Simulation summary

low-density non-crystalline InGaZnO₄ (mass density 4.75 g/cm³), In atom (with a share of the trapped electrons; neighbours O at 2.15, 2.25, 2.50 and 2.52 Å; nearest metal Zn at 2.70 Å; 2.47 Å from the defect) at an O vacancy holding one H (charge -1; as H on metal; the missing O was bonded to 1 In, 1 Ga and 1 Zn; nearest metals Zn at 1.6 Å, Ga at 2.0 Å, In at 2.5 Å, Ga at 3.2 Å and Zn at 3.7 Å) by r2SCAN (remark: not checked against measurements; a learned potential made the glass; metals trap two of the electrons, and in HSE06 such forms are almost never as stable as charge +1; without the cell's charged background, about 0.2 eV higher per unit of positive charge; with the core hole its sign may differ) -> initial-state In 1s binding-energy shift (relative to its element's mean in the defect-free film) 0.11 eV, initial-state In 1s binding-energy shift (relative to the same atom without the defect) -0.42 eV